{"compound": "Hf₂TiN₃", "space_group": "P2₁/m, No. 11", "method": "optB86b-vdW", "average DOS within approximately ±0.4 eV of the Fermi level [states/eV per atom]": 0.356}
{"compound": "LiSr2CuO4", "space_group": "P4/mmm", "method": "PBEsol+U", "theoretical E_LUMO − E_HOMO [eV]": 0.152}